Simulation summary

Ga₄TeSe₃ in #156 (+0.5% uniaxial strain along [0001]) was studied in PBE+D3(BJ), where its wavenumber of the lowest-lying optical phonon at the Brillouin zone centre (negative if imaginary) equals 21.99 1/cm.

Rb₂SnO₂ in #19 (-1.5% biaxial strain in the (001) plane, other dimensions held) was studied in PET-OMat-S+D3(BJ) (machine-learned potential), where its wavenumber of the lowest-lying optical phonon at the Brillouin zone centre (negative if imaginary) equals 35.92 1/cm.

Within PBE+D3(BJ), CuSnO₂ in #99 is found to have a wavenumber of the lowest-lying optical phonon at the Brillouin zone centre (negative if imaginary) of 148.1 1/cm.

Within LDA, NaBiF₄ in #166 is found to have a wavenumber of the lowest-lying optical phonon at the Brillouin zone centre (negative if imaginary) of 87.42 1/cm.

SnSi₂Ge₃ in #156 was studied in GFN1-xTB (tight binding), where its wavenumber of the lowest-lying optical phonon at the Brillouin zone centre (negative if imaginary) equals 38.18 1/cm.

Cs2PdBr6 in Fm-3m (on the lattice of Cs2PdI6) was studied in PET-MAD-S 1.6+D3(BJ) (machine-learned potential), where its wavenumber of the lowest-lying optical phonon at the Brillouin zone centre (negative if imaginary) equals 32.35 1/cm.

A sheet of InBiPBr (+2% biaxial strain in its plane) was studied in MACE-MPA-0 (machine-learned potential), where its wavenumber of the lowest-lying optical phonon at the Brillouin zone centre (negative if imaginary) equals 47.06 1/cm.

Within PET-OMat-S (machine-learned potential), FeAl in Pm-3m (+1.6% biaxial strain in the (001) plane) is found to have a wavenumber of the lowest-lying optical phonon at the Brillouin zone centre (negative if imaginary) of 329.6 1/cm.

Within PBEsol, PbZnSe₂ in #166 (-2.4% biaxial strain in the (0001) plane) is found to have a wavenumber of the lowest-lying optical phonon at the Brillouin zone centre (negative if imaginary) of 31.83 1/cm.

Sn₂SH₂ in #12 was studied in LDA, where its wavenumber of the lowest-lying optical phonon at the Brillouin zone centre (negative if imaginary) equals 47.87 1/cm.

Within MACE-MPA-0 (machine-learned potential), Fe3ZnN in Pm-3m is found to have a wavenumber of the lowest-lying optical phonon at the Brillouin zone centre (negative if imaginary) of 109.7 1/cm.

Within MACE-MPA-0 (machine-learned potential), CoAg₂Al₃ in #156 is found to have a wavenumber of the lowest-lying optical phonon at the Brillouin zone centre (negative if imaginary) of 45.16 1/cm.

InBaF₃ in #221 was studied in SevenNet-0 (machine-learned potential), where its wavenumber of the lowest-lying optical phonon at the Brillouin zone centre (negative if imaginary) equals -235.8 1/cm.

Within SevenNet-l3i5 (machine-learned potential), Sc₂InAlO₆ in #187 is found to have a wavenumber of the lowest-lying optical phonon at the Brillouin zone centre (negative if imaginary) of -62.91 1/cm.

SnSi₄C₅ in #160 was studied in PET-OMAD-S (machine-learned potential), where its wavenumber of the lowest-lying optical phonon at the Brillouin zone centre (negative if imaginary) equals 97.75 1/cm.

Within PBEsol, HfZrO4 in P-4m2 (+0.8% biaxial strain in the (001) plane) is found to have a wavenumber of the lowest-lying optical phonon at the Brillouin zone centre (negative if imaginary) of 78.54 1/cm and an average high-frequency dielectric constant of 5.375.

Within SevenNet-l3i5 (machine-learned potential), Ca2HfTeO6 in C2/m is found to have a wavenumber of the lowest-lying optical phonon at the Brillouin zone centre (negative if imaginary) of -201.5 1/cm.

Al₂AsSb in #156 was studied in PBE+D4, where its wavenumber of the lowest-lying optical phonon at the Brillouin zone centre (negative if imaginary) equals 54.24 1/cm.

CrFeAs₂ in #164 was studied in MACE-MPA-0 (machine-learned potential) (remark: doubtful: it relaxed to a cell whose proportions differ from the given one's by over 8%), where its wavenumber of the lowest-lying optical phonon at the Brillouin zone centre (negative if imaginary) equals 150.8 1/cm.

ZrSi3C2Ge2 in P3m1 was studied in PET-OMat-S (machine-learned potential), where its wavenumber of the lowest-lying optical phonon at the Brillouin zone centre (negative if imaginary) equals 57.80 1/cm.

Within PBE, In4S3Se3 in R32 (-1.2% biaxial strain in the (10-10) plane) is found to have a wavenumber of the lowest-lying optical phonon at the Brillouin zone centre (negative if imaginary) of 47.64 1/cm.

Within EAM (force field), L12-ordered Fe₃Pt (-1% biaxial strain in the (001) plane) is found to have a wavenumber of the lowest-lying optical phonon at the Brillouin zone centre (negative if imaginary) of 141.9 1/cm.

Ga2NP in P3m1 was studied in MACE-MPA-0 (machine-learned potential), where its wavenumber of the lowest-lying optical phonon at the Brillouin zone centre (negative if imaginary) equals 89.60 1/cm.

CuAu-I ordered InGaAs2 in P-4m2 (at 4.5 GPa) was studied in PBEsol, where its wavenumber of the lowest-lying optical phonon at the Brillouin zone centre (negative if imaginary) equals 47.42 1/cm.

Within PBEsol, CdZnS₂ in #115 is found to have a wavenumber of the lowest-lying optical phonon at the Brillouin zone centre (negative if imaginary) of 61.83 1/cm.

Within MACE-MPA-0+D3(BJ) (machine-learned potential), RbLiNb₂O₆ in #146 is found to have a wavenumber of the lowest-lying optical phonon at the Brillouin zone centre (negative if imaginary) of 83.51 1/cm.

Within PBE+D3(BJ), Al2O3 in R-3 (+2% uniaxial strain along [0001], other dimensions held) is found to have a wavenumber of the lowest-lying optical phonon at the Brillouin zone centre (negative if imaginary) of 264.4 1/cm, an average high-frequency dielectric constant of 3.151, an orientationally averaged refractive index in the long-wavelength limit of 1.775 and an optical birefringence (extraordinary minus ordinary) of -0.034. As measured, unstrained Al2O3 (phase not stated) has an electronic permittivity of 3.1 (from n squared) and a refractive index of 1.77 (artificial alumina, 99.98% pure). As measured, unstrained Al2O3 (sapphire, R-3c) has a size of the birefringence of 0.008 (single crystal, at 1053 nm).

FeMoPAs in #156 was studied in MACE-MPA-0 (machine-learned potential), where its wavenumber of the lowest-lying optical phonon at the Brillouin zone centre (negative if imaginary) equals 150.1 1/cm.

ScCu₂GaO₄ in #164 (+0.8% uniaxial strain along [0001]) was studied in PBEsol, where its wavenumber of the lowest-lying optical phonon at the Brillouin zone centre (negative if imaginary) equals 46.92 1/cm, its average high-frequency dielectric constant equals 6.088 and its orientationally averaged refractive index in the long-wavelength limit equals 2.467.

Within PET-OMAD-S (machine-learned potential), Cd₄HgS₅ in #186 is found to have a wavenumber of the lowest-lying optical phonon at the Brillouin zone centre (negative if imaginary) of 13.97 1/cm.

SnTi4C3Ge2 in P3m1 was studied in PET-MAD-S 1.6 (machine-learned potential), where its wavenumber of the lowest-lying optical phonon at the Brillouin zone centre (negative if imaginary) equals 15.23 1/cm.

Zn₂PbSn in #6 was studied in MACE-MPA-0 (machine-learned potential) (remark: doubtful), where its wavenumber of the lowest-lying optical phonon at the Brillouin zone centre (negative if imaginary) equals 37.41 1/cm.